Calculated properties

DFT (PBE) predicts that a neutral F interstitial in Hf3NbO8 [Pmm2] (24-atom cell) has a largest displacement magnitude among host-lattice atoms of 0.714 Å.

DFT (PBEsol) predicts that a neutral H vacancy (site 1 of 2) in H2Mg2SiO5 [Cm] (40-atom cell) has a largest displacement magnitude among host-lattice atoms of 0.703 Å.

DFT (PBE) gives a neutral oxygen vacancy (next to 1 Ga) in monoclinic ScGa2AlO6 [Cm, #8] (30 atoms/cell) a largest displacement magnitude among host-lattice atoms of 0.476 Å.

DFT (PBEsol) predicts that a neutral Al interstitial in AgAl [P-6m2] (under +0.8% of biaxial strain in the (0001) plane, 36-atom cell) has a largest displacement magnitude among host-lattice atoms of 2.035 Å.

DFT (PBEsol) gives a neutral H interstitial in Ta4NbC5 [C2/m] (30-atom cell) a largest displacement magnitude among host-lattice atoms of 0.147 Å.

DFT (r2SCAN) predicts that neutral interstitial copper in rhombohedral In7PAs6 [R3, #146] (28 atoms/cell) has a largest displacement magnitude among host-lattice atoms of 0.068 Å.

DFT (PBEsol) predicts that a neutral ruthenium interstitial in hcp Ru (36 atoms/cell) has a largest displacement magnitude among host-lattice atoms of 0.365 Å.

DFT (PBEsol) predicts that a neutral aluminum interstitial in orthorhombic GaAl2As3 [Imm2, #44] (30 atoms/cell) has a largest displacement magnitude among host-lattice atoms of 0.330 Å.

DFT (PBE) gives a neutral zinc interstitial in hexagonal KZnP [P63/mmc, #194] (24-atom supercell at -1% (0001) epitaxial strain) a largest displacement magnitude among host-lattice atoms of 0.510 Å.

DFT (PBEsol) predicts that a neutral Be interstitial in BeSe [P63mc] (under -3% of biaxial strain in the (0001) plane, 36-atom cell) has a largest displacement magnitude among host-lattice atoms of 0.515 Å.

rev-vdW-DF2 gives a neutral O interstitial in NbWTe4 [P-6m2] (24-atom cell) a largest displacement magnitude among host-lattice atoms of 0.209 Å.

DFT (PBEsol) predicts that a neutral phosphorus interstitial in CuPt-ordered InP0.5As0.5 (28 atoms/cell) has a largest displacement magnitude among host-lattice atoms of 0.845 Å.